AlPt₂Mg₃La₂ (Cm, No. 8) by r²SCAN -> absorption of a small sphere in water (400 to 700 nm) 18 μm²/μm³, absorption of a small sphere in water (700 to 1350 nm) 5.7 μm²/μm³
PdBa₂O₂F₂ (I4/mmm, No. 139) by r²SCAN -> absorption of a small sphere in water (400 to 700 nm) 3.5 μm²/μm³, absorption of a small sphere in water (700 to 1350 nm) 6.6 μm²/μm³
Ni₇LuO₁₂ (Im3̄, No. 204) by r2SCAN+U -> absorption of a small sphere in water (400 to 700 nm) 22 μm²/μm³, absorption of a small sphere in water (700 to 1350 nm) 13 μm²/μm³
ZnTiZr₂N (P4/mmm, No. 123) by r²SCAN -> absorption of a small sphere in water (400 to 700 nm) 13 μm²/μm³, absorption of a small sphere in water (700 to 1350 nm) 4.8 μm²/μm³
Sn₃RuLa (Pm3̄n, No. 223) by r²SCAN -> absorption of a small sphere in water (400 to 700 nm) 13 μm²/μm³, absorption of a small sphere in water (700 to 1350 nm) 3.4 μm²/μm³
Bi₂CdU (P4/mmm, No. 123) by r2SCAN+rVV10 -> absorption of a small sphere in water (400 to 700 nm) 17 μm²/μm³, absorption of a small sphere in water (700 to 1350 nm) 4.6 μm²/μm³
CuNiBaSi (P6̄m2, No. 187) by r²SCAN -> absorption of a small sphere in water (400 to 700 nm) 30 μm²/μm³, absorption of a small sphere in water (700 to 1350 nm) 6.1 μm²/μm³
PdAu15 (P-6m2) by r²SCAN -> absorption of a small sphere in water (400 to 700 nm) 28 μm²/μm³, absorption of a small sphere in water (700 to 1350 nm) 2.4 μm²/μm³